bare Cu(111), W atom (in ClO2W; bonded to 2 O and Cl, and to Cu of the surface) of reacted WO2Cl2 (split into ClO2W (on Cu) and Cl (on Cu)), coverage 1.14 per nm²
functional: r2SCAN+rVV10
remark: other products may be lower
bond length W-O: 1.74 Å
bond length W-Cl: 2.25 Å
bond length W-Cu (to the surface): 2.45 Å
height above the adsorbate-free surface's top heavy atom: 2.2 Å